Computed values

A neutral La vacancy in La2SiO5 (P21/c) (La-rich) was studied in r2SCAN, where its formation energy equals 12.9 eV.
A neutral tellurium-site vacancy in PtGeTe (P2₁3) (under tellurium-rich conditions) was studied in r²SCAN+rVV10, where its formation energy equals 3.2 eV.
A neutral lanthanum-site vacancy in LaAg₂Bi₂ (Cmcm) (under lanthanum-rich conditions) was studied in r2SCAN, where its formation energy equals 3.7 eV.
Within r²SCAN+rVV10, a neutral aluminum-site vacancy in AgCd₂AlTe₄ (I4̄2m) (under aluminum-rich conditions) is found to have a formation energy of 3.4 eV.